DFT results

Br5Cs2HfI [I4mm, #107] (under biaxial strain of -1% in the (110) plane) was studied in MACE-MPA-0+D3(BJ) (machine-learned potential), where its E_strained − E_unstrained equals 0.601 meV per atom and its mean biaxial stress (tension positive) equals -0.261 GPa.

AsIn2P [P4/mmm, #123] (strained +2.25% in shear between [001] and [110]) was studied in rVV10 (remark: doubtful: the k-mesh, or the interpolation on it, may be too coarse), where its E_strained − E_unstrained equals 0.728 meV per atom and its shearing stress equals 0.487 GPa.

BaCuZn2 [Cmcm] (+3% biaxial strain in the (100) plane, other dimensions held) was studied in PET-OMat-S (machine-learned potential), where its E_strained − E_unstrained equals 10.46 meV per atom and its mean biaxial stress (tension positive) equals 2.256 GPa.

Hg3MgSe3Te [P3m1, #156] (under biaxial strain of +1.5% in the (11-20) plane) was studied in DFT-PBEsol, where its E_strained − E_unstrained equals 2.472 meV per atom and its mean biaxial stress (tension positive) equals 0.944 GPa.

Within DFT-PBEsol, Mo2Cr3C2 [C2/m] (+1.2% uniaxial strain along [100]) is found to have an E_strained − E_unstrained of 1.279 meV per atom and a uniaxial stress σ (positive in tension) of 3.643 GPa.

Within PET-MAD-S 1.6 (machine-learned potential), TiNbMo14 [Cmmm] (+3% uniaxial strain along [001]) is found to have an E_strained − E_unstrained of 10.06 meV per atom and a uniaxial stress σ (positive in tension) of 6.868 GPa.

Within GFN1-xTB (tight binding), SiSn [P63mc] (+1% biaxial strain in the (0001) plane) is found to have an E_strained − E_unstrained of 1.995 meV per atom and a mean biaxial stress (tension positive) of 1.155 GPa.

Within PET-OMAD-S (machine-learned potential), AlBPSb [Pm, #6] ((001)-plane biaxial strain: -3%, cell clamped out of plane) is found to have an E_strained − E_unstrained of 22.41 meV per atom and a mean biaxial stress (tension positive) of -6.672 GPa.

Cd2HfO6Ti [R3, #146] (uniaxial strain ε = +1.5% along [0001]) was studied in DFT-r2SCAN, where its E_strained − E_unstrained equals 1.227 meV per atom and its uniaxial stress σ (positive in tension) equals 2.339 GPa.

PSe5Zr4 [C2/m, #12] ((001)-plane biaxial strain: +2.4%, cell clamped out of plane) was studied in DFT-PBEsol, where its E_strained − E_unstrained equals 13.80 meV per atom and its mean biaxial stress (tension positive) equals 3.935 GPa.

Ag3Sc3Se4Te2 [C2/m, #12] (strained +1.12% in shear between [001] and [010]) was studied in DFT-r2SCAN, where its E_strained − E_unstrained equals 0.110 meV per atom and its shearing stress equals 0.135 GPa.

AlNbO4 [P21212] (-1% biaxial strain in the (100) plane) was studied in DFT-PBEsol, where its E_strained − E_unstrained equals 2.328 meV per atom and its mean biaxial stress (tension positive) equals -3.446 GPa.

Within DFT-PBEsol, wurtzite CdSe [P63mc] (+6.75% shear strain between [0001] and [11-20]) is found to have an E_strained − E_unstrained of 5.130 meV per atom and a shearing stress of 0.868 GPa.

Within DFT-r2SCAN, AgPd4 [R-3m, #166] (uniaxial strain ε = +1% along [11-20]) is found to have an E_strained − E_unstrained of 0.722 meV per atom and a uniaxial stress σ (positive in tension) of 1.204 GPa.

TaAs [I41md] (-1% uniaxial strain along [100]) was studied in HISS, where its E_strained − E_unstrained equals 1.415 meV per atom and its uniaxial stress σ (positive in tension) equals -2.650 GPa.

AsTeY [Pnma, #62] (strained +3% in shear between [001] and [100]) was studied in DFT-PBEsol, where its E_strained − E_unstrained equals 1.549 meV per atom and its shearing stress equals 0.841 GPa.

Within SevenNet-0+D3(BJ) (machine-learned potential), C6H18N8O6S2 [P-1, #2] (under biaxial strain of -3.6% in the (001) plane) is found to have an E_strained − E_unstrained of 1.855 meV per atom and a mean biaxial stress (tension positive) of -0.940 GPa.

HgPb3Se2Te2 [Cmmm, #65] (under biaxial strain of +2.4% in the (010) plane) was studied in DFT-PBEsol (remark: doubtful), where its E_strained − E_unstrained equals 13.00 meV per atom.

Pd3Y2Zn [P4/mmm, #123] (under biaxial strain of +2% in the (001) plane) was studied in PET-OMat-S (machine-learned potential), where its E_strained − E_unstrained equals 4.666 meV per atom and its mean biaxial stress (tension positive) equals 1.937 GPa.

FePtNi4 [C2/m] (+1.8% shear strain between [001] and [010]) was studied in EAM (force field), where its E_strained − E_unstrained equals 1.251 meV per atom and its shearing stress equals 1.970 GPa.

Within SevenNet-l3i5 (machine-learned potential), As3In4N [P3m1, #156] (+3% strain along the [0001] axis, no transverse cell relaxation) is found to have an E_strained − E_unstrained of 7.719 meV per atom and a uniaxial stress σ (positive in tension) of 3.128 GPa.

RhSnTe [P21/c, #14] (under biaxial strain of -1.5% in the (010) plane) was studied in DFT-PBEsol, where its E_strained − E_unstrained equals 6.681 meV per atom and its mean biaxial stress (tension positive) equals -3.211 GPa.

GaRh [P213, #198] (under biaxial strain of -1% in the (001) plane) was studied in DFT-r2SCAN, where its E_strained − E_unstrained equals 2.810 meV per atom and its mean biaxial stress (tension positive) equals -3.062 GPa.

Within DFT-r2SCAN, Bi2Se3 [P31c, #159] ((10-10)-plane biaxial strain: +2%, cell clamped out of plane) is found to have an E_strained − E_unstrained of 3.443 meV per atom and a mean biaxial stress (tension positive) of 0.888 GPa.

Within SevenNet-l3i5+D3(BJ) (machine-learned potential), Ag5F2O4P [Amm2, #38] (uniaxial strain ε = -3% along [100]) is found to have an E_strained − E_unstrained of 2.351 meV per atom and a uniaxial stress σ (positive in tension) of -1.911 GPa.

Within MACE-MPA-0 (machine-learned potential), CuLuO2 [R-3m, #166] (uniaxial strain ε = -0.8% along [1-100]) is found to have an E_strained − E_unstrained of 0.460 meV per atom and a uniaxial stress σ (positive in tension) of -1.241 GPa.

Within MACE-MPA-0 (machine-learned potential), InMn5 [Cmmm, #65] (uniaxial strain ε = +1% along [010]) is found to have an E_strained − E_unstrained of 0.306 meV per atom and a uniaxial stress σ (positive in tension) of 0.773 GPa.

Within PET-MAD-S 1.6 (machine-learned potential), Hg3Se5Zn2 [Cm, #8] (uniaxial strain ε = +3% along [100]) is found to have an E_strained − E_unstrained of 5.513 meV per atom and a uniaxial stress σ (positive in tension) of 2.115 GPa.

Within SevenNet-0 (machine-learned potential), PdSn3 [Cmce, #64] (under biaxial strain of +0.5% in the (001) plane) is found to have an E_strained − E_unstrained of 0.160 meV per atom and a mean biaxial stress (tension positive) of 0.224 GPa.

Hf2N2O [C2/m, #12] (under biaxial strain of +2% in the (001) plane) was studied in PET-OMat-S+D3(BJ) (machine-learned potential), where its E_strained − E_unstrained equals 11.31 meV per atom and its mean biaxial stress (tension positive) equals 7.513 GPa.

Within PET-MAD-S 1.6 (machine-learned potential), Ge3Si3N8 [R3] (-3% uniaxial strain along [0001]) is found to have an E_strained − E_unstrained of 14.27 meV per atom and a uniaxial stress σ (positive in tension) of -14.66 GPa.

Within r2SCAN-L, delafossite CuO2Sc [R-3m, #166] (under biaxial strain of +1.5% in the (0001) plane) is found to have an E_strained − E_unstrained of 3.027 meV per atom and a mean biaxial stress (tension positive) of 3.196 GPa.